Computed values

a fit to the RPA's screening (on r2SCAN's bands) predicts that CaTiO3 [R-3] has a range-separation parameter of the model dielectric function of 1.44 Å⁻¹.
DFT-r2SCAN predicts that SmTlPb2 [P4/mmm] has an E_f of -0.44 eV per atom.
DFT-r2SCAN gives LiMnF3 (lithium manganese fluoride) [R3c] a maximum altermagnetic splitting ΔE_max of 0.03 eV and a stabilization energy of the best altermagnetic state over the best non-altermagnetic state of 8.2 meV per magnetic atom.
r2SCANh predicts that TlFe(CO3)2 [R-3] has a calculated minimum direct band gap of 2.96 eV and a ρ of 4.90 g/cm^3.
DFT-r2SCAN predicts that Li5ScS4 (lithium scandium sulfide) [R3m] has a ρ of 2.02 g/cm^3, a decomposition energy (negative if stable) of 60 meV per atom and an atomization energy per atom of 4.03 eV per atom.
DFT-HSE06 predicts that TlBaBiSnTe5 [P3m1] has a calculated bandgap energy of 0.00 eV.
r2SCAN+D4 predicts that AuOBr [P21/c] has an exfoliation energy of 18.2 meV/Å² and a depth of the freestanding layer's conduction band minimum below the vacuum level of 6.60 eV.
HSEsol predicts that Cs2ZrO3 [Cmcm] has an E_f of -2.57 eV per atom.